- otherwise H-covered Si(110), band of the bend of SiH bonded to Ge and two Si (2 modes per cell) at the reacting site after the step GeH3* → GeH* + H2(g) (at two bonded surface atoms (Ge-GeH3 and Ge-H)), 1.3 nm² cell: rev-vdW-DF2 (remark: not checked against measurements; the product may have lower forms) infrared intensity (per cell, field normal to the surface) 0.8 km/mol
- hydroxylated α-cristobalite SiO2(101) (single silanols, 4.9 OH/nm²), band of the O-H stretch of hydrogen-bonded OH bonded to Si (the lower in wavenumber of 2 such; one mode per cell) at the reacting site before the step O-Hf(C5H5)(NMe2)2* → O-HfH(C5H5)(NMe2)* + MeN=CH2 (earlier: HfCp(NMe2)3 binds at O-H and loses NMe2 as HNMe2), lateral cell size 1.6 nm²: rev-vdW-DF2 (remark: not checked against measurements) infrared intensity (per cell, field normal to the surface) 910 km/mol
- pristine Ru(0001) slab, band of the C-H stretch of CH3 bonded to N (the 5th highest in wavenumber of 5 such; one mode per cell) at the reacting site after the step Hf(NMe2)4 → Hf(NMe2)3* + NMe2*, lateral cell size 1.0 nm²: DFT (PBEsol) (remark: not checked against measurements; the product may have lower forms) infrared intensity (per cell, field normal to the surface) 0.0 km/mol
- fluorinated wurtzite ZnO(10-10), with 11.9 F per nm², band of the symmetric Zn-F stretch of F bonded to two Zn (mixed with the skeletal bend at Zn bonded to two F and two O; 4 modes per cell), lateral cell size 1.3 nm²: DFT (PBEsol) (remark: not checked against measurements) infrared intensity (per cell, field normal to the surface) 150 km/mol
- hydroxylated m-HfO2(-111) surface (OH coverage: 2.3 nm⁻² terminal, 2.3 nm⁻² bridging), band of the bend of OH bonded to two Hf (the 3rd highest in wavenumber of 4 such; one mode per cell) at the reacting site after the step O-H* + SiMe3(NMe2) → O-SiMe3* + HNMe2, lateral cell size 1.3 nm²: DFT (PBEsol) (remark: not checked against measurements; the product may have lower forms; rough, from few k-points) infrared intensity (per cell, summed over both in-plane directions) 170 km/mol
- OH-terminated α-Al2O3(0001) with 15.3 bridging OH nm⁻², band of the O-H stretch of OH bonded to two Al (one mode per cell) at the reacting site after the step O-H* + Hf(MeCp)2Me(OMe) → O-Hf(MeCp)2(OMe)* + CH4, lateral cell size 1.4 nm²: DFT (PBEsol) (remark: not checked against measurements; the product may have lower forms) infrared intensity (per cell, field normal to the surface) 23 km/mol
- β-Si3N4(0001) covered with NH2 (6.0 nm⁻²) and NH (6.0 nm⁻²), band of the Si-N stretch of NH2 bonded to Si (mixed with the motion of the slab's own bonds; skeletal bend at Si bonded to four N; 9 modes per cell), lateral cell size 1.5 nm²: r2SCAN+rVV10 (remark: not checked against measurements) infrared intensity (per cell, field normal to the surface) 200 km/mol
- germanium (100)-(2×1) surface with one OH group and one hydrogen atom per dimer and the groups lined up on one side of the row, band of the O-H stretch of OH bonded to Ge and Hf (one mode per cell) at the reacting site after the step O-H* + HfCl4 → O-HfCl3* + HCl, lateral cell size 1.3 nm²: DFT (PBEsol) (remark: not checked against measurements; the product may have lower forms; rough, from few k-points) infrared intensity (per cell, summed over both in-plane directions) 18 km/mol